Within r2SCAN, an In atom (bonded to 5 O; 3.93 Å from the defect) at an O vacancy (charge +2; the missing O was bonded to 2 In and 2 Zn; nearest metals Zn at 2.0 Å, In at 2.2 Å, Zn at 2.3 Å, In at 2.4 Å and In at 3.6 Å) in amorphous In-Zn oxide (In:Zn = 2:1) (remark: such values missed their lab check, which had only other elements; a learned potential made the glass; includes a lasting rearrangement of the glass) is found to have a quadrupole coupling constant C_Q of ¹¹⁵In of 165 MHz and a ηQ of 0.32.
An In atom (bonded to 7 O; 3.62 Å from the defect) at interstitial H (charge -1; as H on metal; nearest metals In at 2.0 Å, In at 2.0 Å, Ga at 3.0 Å, Ga at 3.2 Å and In at 3.5 Å) in amorphous In-Ga-O with In:Ga = 2:1 was studied in LAK on r2SCAN geometries (remark: such values missed their lab check, which had only other elements; a learned potential made the glass; usually not the lowest form at this charge; includes a lasting rearrangement of the glass), where its quadrupole coupling constant C_Q of ¹¹⁵In equals 109 MHz.
An In atom (bonded to 5 O; 2.44 Å from the defect) at an O vacancy (charge +2; the missing O was bonded to 3 In; nearest metals In at 2.2 Å, In at 2.3 Å, In at 2.4 Å, Ga at 3.6 Å and Ga at 3.8 Å) in amorphous In-Ga-O with In:Ga = 3:1 was studied in r2SCAN (remark: such values missed their lab check, which had only other elements; a learned potential made the glass; includes a lasting rearrangement of the glass), where its quadrupole coupling constant C_Q of ¹¹⁵In equals 288 MHz and its ηQ equals 0.22.
An In atom (bonded to 4 O; to 5 O without the defect; 2.77 Å from the defect) at an O vacancy (charge +2; the missing O was bonded to 3 In; nearest metals In at 2.3 Å, In at 2.5 Å, In at 2.8 Å, In at 3.2 Å and In at 3.2 Å) in amorphous In-Zn-O with In:Zn = 5:1 was studied in r2SCAN (remark: such values missed their lab check, which had only other elements; a learned potential made the glass), where its quadrupole coupling constant C_Q of ¹¹⁵In equals 311 MHz and its ηQ equals 0.27.